{"compound": "a-Al2O3 with a surface OH coverage of 7.2 per nm²", "system": "reaction MoOF4 → MoOF3* + F* at a full inhibitor layer of aniline (bound by aniline + OH* → C6H6N* + H2O; 4.5 per nm²), 1.11 nm² periodic slab, gas held at 10 Pa", "method": "transition-state theory on optB88-vdW//r2SCAN+rVV10", "remark": "not checked against measurements; from a constrained structure, not a true saddle; in the adsorbed product the ligand only bridges to the surface; one patch of a glass that a learned potential made; the product can fall back, so it assumes a further step that takes 1 s; the slab has a lower form; the top may be a constrained point on the way into the layer; with estimated vibrations", "log10 of the net rate per site in s⁻¹, ignoring competing reactions (250 °C)": -13.6, "log10 of the net rate per site in s⁻¹, ignoring competing reactions (400 °C)": -13.7, "log10 of the net rate per site in s⁻¹, ignoring competing reactions (550 °C)": -13.8}
{"compound": "a-HfO2 with a surface OH coverage of 6.7 per nm²", "system": "reaction O-[C5H13O2Si]* + HfCp(NMe2)3 → O-Hf(C5H5)(NMe2)2* + [C5H13O2Si]NMe2* (HfCp(NMe2)3 = (cyclopentadienyl)tris(dimethylamido)hafnium) at a full inhibitor layer of trimethoxy(propyl)silane (bound by Si(nPr)(OMe)3 + H* → SiC5H13O2* + CH4O; 2.5 per nm²), less one molecule per cell,, 1.19 nm² periodic slab, gas held at 10 Pa", "method": "transition-state theory on rev-vdW-DF2//r2SCAN+rVV10", "remark": "not checked against measurements; a by-product's leaving isn't counted; a higher saddle may lie on the way; an unconfirmed saddle; one patch of a glass that a learned potential made; other bonds change too; the product can fall back, so it assumes a further step that takes 1 s; with estimated vibrations", "log10 of the net rate per site in s⁻¹, ignoring competing reactions (150 °C)": -20.9, "log10 of the net rate per site in s⁻¹, ignoring competing reactions (250 °C)": -20.0, "log10 of the net rate per site in s⁻¹, ignoring competing reactions (350 °C)": -19.7}